formula; symmetry; system; theory; remark; result
wurtzite GaN; P63mc; As on Ga's site, charge +1, spin 1/2, about C3v symmetry, nucleus: Ga with 4 N at 1.93 to 1.94 Å, 1.93 Å from the atom with the most spin, mean of 3 alike; DD-PBE0 on HSE06 geometries; this charge is never the stable one; "C_Q(⁶⁹Ga) -5.52 MHz; site spin magnetisation (Voronoi-cell integration) 0.002 electrons"
La3Al11; Immm; r2SCAN structure, axes a < b < c; GGA-PBEsol; -; "product of bulk resistivity and electron mean free path for current along a, with constant mean free path 25.5 ×10⁻¹⁶ Ω m²; (ρ₀λ)_b, constant mean free path 23.4 ×10⁻¹⁶ Ω m²; ρλ along the c axis at constant λ 24.2 ×10⁻¹⁶ Ω m²; constant-mean-free-path ρλ (harmonic mean over the three principal axes) 24.3 ×10⁻¹⁶ Ω m²"
Al-terminated RuAl(100) with one Ru atom 4.3 Å below the surface replaced by Cu; -; -; BEEF-vdW on rescaled rev-vdW-DF2 geometries; the same calculation in rev-vdW-DF2 missed its lab check on pure metals; E_f(Cu_Ru) with respect to solid Cu and Ru 0.25 eV
electron-impact ion-pair formation from gas-phase BH(PH3) giving B(PH3)⁺ and H⁻; -; -; ωB97M-V//ωB97X-D3(BJ); not checked against measurements; thermochemical onset at 0 K 9.82 eV
MoSi2; -; step running along the [1-10] direction on the (110) facet, C11b structure, unreconstructed, one layer high, from the vicinal (2 2 -1) surface with terraces 15.6 Å wide, second lowest-energy edge termination in PBEsol at midway chemical potentials, whose least coordinated atom is Si with 5 neighbours, stoichiometric; r2SCAN+rVV10 on rescaled PBEsol geometries; such dipoles came out smaller than the few measured ones; step-edge dipole p_step per unit cell along the step (positive if the work function drops) -0.296 D
an extra Cu atom in amorphous Ru50Zr50; -; relaxed from the largest voids, mean over sites; PBEsol on r2SCAN geometries; "the same calculation in r2SCAN missed its lab check; a learned potential made the glass; single hops understate the barrier to diffusion"; single-hop diffusion barrier, easiest hop 0.66 eV
bare, unpassivated (001) surface of the C54 polymorph of TiSi2; -; intact adsorbed thiophene, coverage = 0.64/nm2; r2SCAN on r2SCAN+rVV10 geometries; "the thin slab distorts; the surface is metastable, as it has a lower form"; work function after adsorption 3.60 eV
a-In–Ga–Zn–O with cation ratio In:Ga:Zn = 2:2:1; -; "O atom (bonded to 3 In and 1 Ga; 3.38 Å from the defect) at interstitial H (charge -1; as H on metal; nearest metals Zn at 1.9 Å, In at 1.9 Å, In at 2.1 Å, In at 3.2 Å and In at 3.3 Å)"; r2SCAN meta-GGA; "such values missed their lab check; a learned potential made the glass; usually not the lowest form at this charge"; "¹⁷O C_Q -1.30 MHz; electric field gradient asymmetry parameter 0.39"
TaC; Fm-3m, No. 225; vacancy-assisted cobalt migration, substitutional on the C site, paired with a C vacancy, chemical potentials limited by the elemental phases or spontaneous vacancy formation, competing compounds neglected; PBEsol on r2SCAN geometries; "the same calculation in r2SCAN missed its lab check; diffusion in real samples may be far faster"; "activation energy of diffusion with equilibrium vacancies, Ta-rich 2.52 eV; activation energy of diffusion with equilibrium vacancies, C-rich 2.95 eV"
neutral Cd atom interacting with a neutral Sb atom in vacuum; -; lowest-energy state found, zero impact parameter, as a function of c.m. collision energy; scalar-relativistic LDA; not checked against measurements; "distance of closest approach r_0 at E = 1 eV 2.135 angstrom; distance of closest approach r_0 at E = 3 eV 1.983 angstrom; distance of closest approach r_0 at E = 10 eV 1.750 angstrom; distance of closest approach r_0 at E = 30 eV 1.504 angstrom; distance of closest approach r_0 at E = 100 eV 1.230 angstrom; distance of closest approach r_0 at E = 300 eV 0.983 angstrom"
monoclinic HfO2; -; nitrogen–hydrogen defect pair (N_i–H_i), charge +1, spin 1/2, about C1 symmetry, nucleus: O with 1 N at 1.35 Å and 3 Hf at 2.17 to 2.33 Å, 1.35 Å from the atom with the most spin; r2SCAN on HSE06 geometries; this charge is never the stable one; "electric quadrupole interaction constant eQV_zz/h of O-17 -11.1 MHz; site spin magnetisation (Voronoi-cell integration) 0.169 electrons"
surface reaction TiBr2(ads) + H(ads) → TiBr(ads) + HBr(ads) on Si-terminated TiSi(210) (lattice parameters b < c < a); -; -; rev-vdW-DF2; this method puts whole depositions too far uphill; energy of reaction with all species adsorbed separately 2.33 eV
amorphous indium gallium oxide with an atomic In:Ga ratio of 1:5; -; "O atom (bonded to 1 In and 2 Ga; 2.39 Å from the defect) at interstitial H (charge -1; as a hydroxyl; nearest metals Ga at 2.4 Å, Ga at 2.4 Å, In at 2.5 Å, In at 2.6 Å and Ga at 3.0 Å)"; HSE06 on r2SCAN geometries; "such values missed their lab check; a learned potential made the glass; metals trap two of the electrons, and in HSE06 such forms are almost never as stable as charge +1"; ¹⁷O C_Q 6.63 MHz
F-terminated Si0.5Ge0.5(100)-(2×1) surface with one F per dimer atom; -; "etch step (*Ge)SiF3 → *GeF + SiF2(g) (SiF2 leaving; once the site has reacted with 2 F2), site with one Si atom initially bonded to three F (1.56, 1.59, 1.59 Å) and one Ge (2.36 Å), 1.22 nm² surface cell"; HSE06-D3(BJ)//r2SCAN+rVV10 with a ωB97M-V cluster correction; "r2SCAN+rVV10 missed its lab check on desorption; one random arrangement of the alloy; other bonds change too"; reaction energy to the separated products 3.12 eV
the reaction CH3NC(CH3)O* → CH3C(O)NCH2* + H* on Ru(0001); -; -; harmonic transition-state theory on r2SCAN+rVV10//rev-vdW-DF2; the same calculation in rev-vdW-DF2 missed its lab check on barriers; "log10 of the forward rate constant in s⁻¹ at 200 °C 8.4; log10 of the forward rate constant in s⁻¹ at 300 °C 9.2; log10 of the forward rate constant in s⁻¹ at 400 °C 9.7; log10(k_rev/s⁻¹) at 300 °C, per site at unit coverages 5.5"
non-crystalline TiO2 with 4.1 surface OH groups per square nanometer; -; "reaction O-H* + Ru(tmm)(CO)3 → O-Ru(CO)3(tmm·H)* (Ru(tmm)(CO)3 = tricarbonyl(trimethylenemethane)ruthenium) at a full inhibitor layer of aniline (bound by aniline + OH* → C6H6N* + H2O; 2.7 per nm²), less one molecule per cell,, cell footprint 1.46 nm²"; HSE06-D3(BJ)//r2SCAN+rVV10; "not checked against measurements; an unconfirmed saddle; one patch of a glass that a learned potential made"; "E_TS − E(separated reactants) 0.22 eV; activation barrier relative to the adsorbed state 1.07 eV; transition-state destabilization by the inhibitor (positive if raised), inhibited minus uninhibited surface at their respective best sites 0.00 eV"